low-cristobalite SiO<sub>2</sub> (101) facet terminated by single silanols at 4.9/nm², O atom (in C4H10AlO3; bonded to 2 O) of the adsorbed product of the step O-AlEt2* + O3 → O-AlEt(OOOEt)* (earlier: AlEt3 monomer binds at O-H and loses Et as C2H6), areal coverage of 0.61 per square nanometer
functional: r2SCAN+rVV10
remark: the product may have lower forms
minimum O–O bond length: 1.43 Å
longest O–O bond: 1.45 Å
height relative to the topmost heavy atom of the surface before adsorption: 2.3 Å